Within r2SCAN+rVV10//rev-vdW-DF2, Al(C2H5)2(acac) adsorbed on Al/Ru-terminated RuAl(110) (acac: acetylacetonate) (remark: the same calculation in rev-vdW-DF2 missed its lab check; the slab's lower magnetic state isn't used) is found to have an adsorption energy (negative values indicate binding) of -2.81 eV and a ΔE_form (ref. Al(s), CH4(g), H2O(g), H2(g)) of 4.33 eV.